{"formula": "KRb2P", "sg": "Fm-3m", "xc": "RPA@r2SCAN", "remark": "doubtful: it includes the strain energy of another functional's geometry", "ΔEf [eV/atom]": -0.22}
{"formula": "Bi12SnO20", "sg": "I23", "xc": "DFT (PBEsol)", "ΔEf [eV/atom]": -1.28}
{"formula": "NbB4", "sg": "P63/mmc", "xc": "DFT-LDA", "ΔEf [eV/atom]": -0.24}
{"formula": "Fr2Au6Se3S", "sg": "Cm", "xc": "r2SCAN meta-GGA", "ΔEf [eV/atom]": -0.53}
{"formula": "Ti2Mo2Se5Te3", "sg": "P3m1", "xc": "revTPSS", "remark": "doubtful: it includes the strain energy of another functional's geometry", "ΔEf [eV/atom]": -0.69}
{"formula": "TiRu2", "sg": "Cmcm", "xc": "AM05", "remark": "doubtful: it includes the strain energy of another functional's geometry", "ΔEf [eV/atom]": -0.19}
{"formula": "SrZnSn3", "sg": "I4mm", "xc": "DFT (PBEsol)", "ΔEf [eV/atom]": -0.32}
{"formula": "Pb3GeSe4", "sg": "R-3m", "xc": "DFT-LDA", "remark": "doubtful: it includes the strain energy of another functional's geometry", "ΔEf [eV/atom]": -0.50}
{"formula": "MgHgSi2As4", "sg": "I-4", "xc": "AM05", "ΔEf [eV/atom]": -0.15}
{"formula": "Mg2Mn2Ti", "sg": "I4/mmm", "xc": "r2SCAN meta-GGA", "remark": "doubtful", "ΔEf [eV/atom]": -0.04}
{"formula": "Li3MoO3F3", "sg": "R3", "xc": "DFT (PBEsol)", "ΔEf [eV/atom]": -2.54}
{"formula": "AgCuSn2", "sg": "P4/mmm", "xc": "r2SCAN meta-GGA", "ΔEf [eV/atom]": 0.23}
{"formula": "Ba2Mg2SeS3", "sg": "Pmm2", "xc": "DFT-LDA", "ΔEf [eV/atom]": -1.85}
{"formula": "Al2GeTe", "sg": "I-42d", "xc": "r2SCAN+rVV10", "ΔEf [eV/atom]": -0.25}
{"formula": "Ba2Bi2O2Te3", "sg": "C2/m", "xc": "HSE06 hybrid DFT", "ΔEf [eV/atom]": -1.46}
{"formula": "LaAg2Sn2", "sg": "I4/mmm", "xc": "SevenNet-l3i5 (machine-learned potential)", "ΔEf [eV/atom]": -0.45}